First-principles data

At the r²SCAN on r²SCAN+rVV10 geometries level, a free-standing (-111) film of 6 cation layers cut from monoclinic (P21/c) HfO2 (bare, doped with 1 Ca for Hf and 1 O vacancy per 44 Å² cell, dopants in the second cation layer) (remark: the same calculation in r2SCAN+rVV10 missed its lab check) shows a segregation energy from the film's middle (negative if favorable) of -0.360 eV per Ca.